With r²SCAN, we obtain for Ba2Mg6AgGa (R-3m) a heat of formation of -0.1 eV per atom.

With r²SCAN, we obtain for Ca3PdAs2 (Pnma, #62) a heat of formation of -1.2 eV per atom.

Calculations on Hf4IrPd (P4/mcc, #124) with r²SCAN yield a heat of formation of -0.6 eV per atom.

With r²SCAN, we obtain for Li4TlSbO6 (C2/m) a heat of formation of -1.8 eV per atom.